Simulation summary

When Ba2TeS in Pmmn is calculated with r2SCAN+rVV10, the C44 is 14.2 GPa, the C55 is 38.5 GPa and the C66 is 14.4 GPa. When RbVBP2O8(OH) in P2_1/c is calculated with r2SCAN+U, the energy separation between the spin-up and spin-down valence band maxima is 1.90 eV and the width of the fully spin-polarized energy window above the CBM is 1.29 eV. When La5Sn3Se in P6_3/mcm is calculated with r2SCAN meta-GGA, the density of states at the Fermi level with spin-orbit coupling is 0.47 per eV per atom. When IrSb2 in Pnnm is calculated with r2SCAN meta-GGA, the ⟨ε2^inter⟩ (800–2500 nm) is 8.4.